DFT results

r2SCAN with a full core hole run on amorphous In-Ga oxide (In:Ga = 1:1), O atom (neighbours In at 2.15 Å (which has 5 O), In at 2.15 Å (6 O), In at 2.15 Å (5 O)), defect-free, quenched sample 6, 1 eV broadening, energy scale calibrated to ZnO's measured peak (remark: such values missed their lab check; a learned potential made the glass) finished: onset of the O K-edge absorption (where the cross-section reaches 0.25 Mb) = 531.65 eV, centroid of the O K-edge absorption (over 528 to 548 eV) = 537.84 eV, peak energy of the O K-edge absorption (1st of 3 peaks) = 533.3 eV, peak energy of the O K-edge absorption (2nd of 3 peaks) = 536.3 eV, peak energy of the O K-edge absorption (3rd of 3 peaks) = 538.3 eV
r2SCAN with half a core hole run on reduced-density amorphous InGaZnO₄ (ρ = 4.75 g cm⁻³), O atom (of a hydroxyl; neighbours Ga at 1.94 Å (which has 4 O), Zn at 2.19 Å (4 O), Zn at 2.21 Å (4 O); H at 0.989 Å; 0.99 Å from the defect) at interstitial H (charge +1; as a hydroxyl; nearest metals Ga at 2.4 Å, Ga at 2.6 Å, Zn at 2.7 Å, Zn at 2.9 Å and In at 3.2 Å), 1 eV broadening, energy scale calibrated to ZnO's measured peak (remark: such values missed their lab check; a learned potential made the glass) finished: onset of the O K-edge absorption (where the cross-section reaches 0.25 Mb) = 533.93 eV, centroid of the O K-edge absorption (over 528 to 548 eV) = 539.99 eV, peak energy of the O K-edge absorption (1st of 3 peaks) = 535.6 eV, peak energy of the O K-edge absorption (2nd of 3 peaks) = 537.9 eV, peak energy of the O K-edge absorption (3rd of 3 peaks) = 540.0 eV
r2SCAN with half a core hole run on indium zinc oxide (amorphous, 1 In per 1 Zn), O atom (neighbours Zn at 1.87 Å (which has 4 O), Zn at 1.95 Å (4 O), In at 2.03 Å (5 O)), defect-free, quenched sample 5, 1 eV broadening, energy scale calibrated to ZnO's measured peak (remark: such values missed their lab check; a learned potential made the glass) finished: onset of the O K-edge absorption (where the cross-section reaches 0.25 Mb) = 530.85 eV, centroid of the O K-edge absorption (over 528 to 548 eV) = 538.61 eV, peak energy of the O K-edge absorption (1st of 5 peaks) = 533.5 eV, peak energy of the O K-edge absorption (2nd of 5 peaks) = 534.7 eV, peak energy of the O K-edge absorption (3rd of 5 peaks) = 536.7 eV, peak energy of the O K-edge absorption (4th of 5 peaks) = 542.1 eV
r2SCAN with half a core hole run on amorphous Ga-Zn oxide (Ga:Zn = 5:1), O atom (neighbours Ga at 1.79 Å (which has 4 O), Ga at 1.88 Å (4 O), Ga at 1.91 Å (5 O)), defect-free, quenched sample 2, 1 eV broadening, energy scale calibrated to ZnO's measured peak (remark: such values missed their lab check; a learned potential made the glass) finished: onset of the O K-edge absorption (where the cross-section reaches 0.25 Mb) = 533.51 eV, centroid of the O K-edge absorption (over 528 to 548 eV) = 539.37 eV, peak energy of the O K-edge absorption (1st of 2 peaks) = 535.5 eV, peak energy of the O K-edge absorption (2nd of 2 peaks) = 539.9 eV
r2SCAN with a full core hole run on amorphous oxide with a metal composition of In:Ga:Zn = 1:1:2, O atom (of a hydroxyl; neighbours Zn at 2.03 Å (which has 4 O), Zn at 2.11 Å (5 O), In at 2.18 Å (6 O); H at 0.983 Å; 0.98 Å from the defect) at interstitial H (charge +1; as a hydroxyl; nearest metals In at 2.5 Å, Zn at 2.5 Å, Zn at 2.5 Å, Ga at 2.9 Å and In at 3.2 Å), 1 eV broadening, energy scale calibrated to ZnO's measured peak (remark: such values missed their lab check; a learned potential made the glass) finished: onset of the O K-edge absorption (where the cross-section reaches 0.25 Mb) = 533.85 eV, centroid of the O K-edge absorption (over 528 to 548 eV) = 539.20 eV, peak energy of the O K-edge absorption (1st of 2 peaks) = 536.1 eV, peak energy of the O K-edge absorption (2nd of 2 peaks) = 540.3 eV
r2SCAN with half a core hole run on indium gallium oxide (amorphous, 2 In per 1 Ga), O atom (neighbours In at 2.17 Å (which has 5 O), In at 2.18 Å (6 O), In at 2.18 Å (5 O), In at 2.29 Å (6 O)), defect-free, quenched sample 7, 1 eV broadening, energy scale calibrated to ZnO's measured peak (remark: such values missed their lab check; a learned potential made the glass) finished: onset of the O K-edge absorption (where the cross-section reaches 0.25 Mb) = 531.64 eV, centroid of the O K-edge absorption (over 528 to 548 eV) = 538.14 eV, peak energy of the O K-edge absorption (1st of 2 peaks) = 533.5 eV, peak energy of the O K-edge absorption (2nd of 2 peaks) = 537.6 eV
r2SCAN with a full core hole run on amorphous In-Zn oxide (In:Zn = 5:1), O atom (neighbours In at 2.06 Å (which has 5 O), In at 2.16 Å (5 O), In at 2.32 Å (6 O); 2.36 Å from the defect) at an O vacancy (charge +2; the missing O was bonded to 4 In; nearest metals In at 2.1 Å, In at 2.2 Å, In at 2.4 Å, In at 2.8 Å and In at 3.6 Å), 1 eV broadening, energy scale calibrated to ZnO's measured peak (remark: such values missed their lab check; a learned potential made the glass) finished: onset of the O K-edge absorption (where the cross-section reaches 0.25 Mb) = 530.05 eV, centroid of the O K-edge absorption (over 528 to 548 eV) = 538.07 eV, peak energy of the O K-edge absorption (1st of 4 peaks) = 533.2 eV, peak energy of the O K-edge absorption (2nd of 4 peaks) = 536.7 eV, peak energy of the O K-edge absorption (3rd of 4 peaks) = 541.9 eV, peak energy of the O K-edge absorption (4th of 4 peaks) = 546.3 eV
r2SCAN with a full core hole run on amorphous oxide with a metal composition of In:Ga:Zn = 4:1:1, O atom (neighbours In at 2.10 Å (which has 6 O), In at 2.13 Å (6 O), In at 2.18 Å (5 O), In at 2.39 Å (4 O); 3.07 Å from the defect) at an O vacancy (charge 0; the missing O was bonded to 4 In; nearest metals In at 1.9 Å, In at 2.2 Å, In at 2.3 Å, In at 2.7 Å and In at 3.9 Å), 1 eV broadening, energy scale calibrated to ZnO's measured peak (remark: such values missed their lab check; a learned potential made the glass) finished: onset of the O K-edge absorption (where the cross-section reaches 0.25 Mb) = 530.82 eV, centroid of the O K-edge absorption (over 528 to 548 eV) = 538.03 eV, peak energy of the O K-edge absorption (1st of 2 peaks) = 532.9 eV, peak energy of the O K-edge absorption (2nd of 2 peaks) = 538.5 eV
r2SCAN with a full core hole run on indium zinc oxide (amorphous, 1 In per 2 Zn), O atom (of a hydroxyl; neighbours Zn at 1.99 Å (which has 4 O), Zn at 2.00 Å (4 O), Zn at 2.15 Å (4 O); H at 0.987 Å; 0.99 Å from the defect) at interstitial H (charge +1; as a hydroxyl; nearest metals Zn at 2.3 Å, Zn at 2.5 Å, Zn at 2.5 Å, In at 2.6 Å and Zn at 2.7 Å), 1 eV broadening, energy scale calibrated to ZnO's measured peak (remark: such values missed their lab check; a learned potential made the glass) finished: onset of the O K-edge absorption (where the cross-section reaches 0.25 Mb) = 533.68 eV, centroid of the O K-edge absorption (over 528 to 548 eV) = 539.71 eV, peak energy of the O K-edge absorption (1st of 4 peaks) = 535.8 eV, peak energy of the O K-edge absorption (2nd of 4 peaks) = 539.5 eV, peak energy of the O K-edge absorption (3rd of 4 peaks) = 543.7 eV, peak energy of the O K-edge absorption (4th of 4 peaks) = 546.0 eV
r2SCAN with a full core hole run on gallium zinc oxide (amorphous, 1 Ga per 1 Zn), O atom (neighbours Ga at 1.82 Å (which has 4 O), Zn at 1.89 Å (3 O), Ga at 1.91 Å (4 O); 2.81 Å from the defect) at an O vacancy (charge 0; the missing O was bonded to 2 Ga and 1 Zn; nearest metals Zn at 1.4 Å, Ga at 1.7 Å, Ga at 3.0 Å, Ga at 3.1 Å and Ga at 3.4 Å), 1 eV broadening, energy scale calibrated to ZnO's measured peak (remark: such values missed their lab check; a learned potential made the glass) finished: onset of the O K-edge absorption (where the cross-section reaches 0.25 Mb) = 532.57 eV, centroid of the O K-edge absorption (over 528 to 548 eV) = 538.81 eV, peak energy of the O K-edge absorption (1st of 4 peaks) = 534.1 eV, peak energy of the O K-edge absorption (2nd of 4 peaks) = 535.6 eV, peak energy of the O K-edge absorption (3rd of 4 peaks) = 538.5 eV, peak energy of the O K-edge absorption (4th of 4 peaks) = 545.9 eV
LAK with a full core hole on r2SCAN geometries run on amorphous oxide with a metal composition of In:Ga:Zn = 1:1:4, random O atom, defect-free (remark: such values missed their lab check; a learned potential made the glass) finished: onset of the O K-edge absorption (where the cross-section reaches 0.25 Mb, with 1 eV broadening, calibrated to ZnO's measured peak, mean over 48 sites) = 532.05 eV, onset of the O K-edge absorption (where the cross-section reaches 0.25 Mb, with 1 eV broadening, calibrated to ZnO's measured peak, lowest of 48 sites) = 531.20 eV, onset of the O K-edge absorption (where the cross-section reaches 0.25 Mb, with 1 eV broadening, calibrated to ZnO's measured peak, highest of 48 sites) = 532.94 eV, scatter (1σ) of the onset of the O K-edge absorption (over 48 sites) = 0.41 eV, onset of the O K-edge absorption (where the cross-section reaches 0.25 Mb, with 1 eV broadening, calibrated to ZnO's measured peak, mean over the 3 sites where it's bonded to 2 Ga and 1 Zn) = 532.70 eV, onset of the O K-edge absorption (where the cross-section reaches 0.25 Mb, with 1 eV broadening, calibrated to ZnO's measured peak, mean over the 11 sites where it's bonded to 1 Ga and 2 Zn) = 532.11 eV
r2SCAN with a full core hole run on amorphous oxide with a metal composition of In:Ga:Zn = 2:2:1, O atom (neighbours Ga at 1.87 Å (which has 4 O), Zn at 2.03 Å (4 O), In at 2.26 Å (6 O), In at 2.61 Å (6 O)), defect-free, quenched sample 8, 1 eV broadening, energy scale calibrated to ZnO's measured peak (remark: such values missed their lab check; a learned potential made the glass) finished: onset of the O K-edge absorption (where the cross-section reaches 0.25 Mb) = 531.96 eV, centroid of the O K-edge absorption (over 528 to 548 eV) = 538.05 eV, peak energy of the O K-edge absorption (1st of 2 peaks) = 533.7 eV, peak energy of the O K-edge absorption (2nd of 2 peaks) = 538.0 eV